DFT results

| formula | system | method | remark | result |
|---|---|---|---|---|
| vacuum-separated ZrO2 (011) slab containing 12 cation planes and constructed from the non-centrosymmetric orthorhombic structure (space group Pca2_1) | P ∥ c, 1×2 cell, 1 O²⁻ moved (P− face → P+ face) per 76 Å² | one-shot HSE06 on r2SCAN+rVV10 orbitals and geometries | not checked against measurements | surface energy (mean of both faces) 1.5 J m⁻²; ΔE_tot w.r.t. the bulk P21/c phase 351.4 meV per cation; total energy of the corresponding bulk phase relative to the bulk m-phase (P21/c) 62.4 meV per cation |
| m-Hf0.5Zr0.5O2 (011) slab in vacuum (P21/c, 8 cation layers) | alternate-plane Hf/Zr ordering, ε_biaxial = -3%, bare surfaces | PBEsol on r2SCAN+rVV10 geometries | not checked against measurements | surface energy (mean of both faces, relative to the equally strained crystal) 1.5 J m⁻²; energy difference ΔE relative to the undeformed monoclinic (P21/c) bulk crystal 485.8 meV per cation; bulk energy difference ΔE (equally strained parent crystal minus unstrained monoclinic P21/c) 62.0 meV per cation; magnitude of the vacuum potential step across the slab 0.08 eV |
| vacuum-separated HfO2 (110) slab containing 6 cation planes and constructed from the non-centrosymmetric orthorhombic structure (space group Pca2_1) | polar c axis, bare surfaces | HSE06 on r2SCAN+rVV10 geometries | not checked against measurements | surface energy (mean of both faces) 1.6 J m⁻²; ΔE_tot w.r.t. the bulk P21/c phase 698.1 meV per cation; total energy of the corresponding bulk phase relative to the bulk m-phase (P21/c) 72.4 meV per cation; magnitude of the vacuum potential step across the slab 0.00 eV |